Simulation summary

crystal & symmetry & method & result \\
\hline
Zr6CoIn2 & P-62m & r²SCAN & bulk modulus B0 105 GPa \\
La3Cu3Bi4 & No. 220 & r²SCAN+rVV10 & shortest Cu–Bi distance 2.79 Å; shortest La–Cu distance 3.07 Å \\
Ti2Mo2C3 & No. 12 & r²SCAN & shear modulus 157 GPa; E 385 GPa; Poisson's ratio 0.23; mass density 6.78 g cm⁻³; bulk modulus −V(∂P/∂V) 233 GPa; universal elastic anisotropy (AU) 0.24 \\
RbSrScF6 & No. 74 & r²SCAN & avg. Bader vol. (Rb) 28.3 Å^3; avg. Bader vol. (Sr) 17.0 Å^3; avg. Bader vol. (Sc) 8.1 Å^3; avg. Bader vol. (F) 17.1 Å^3 \\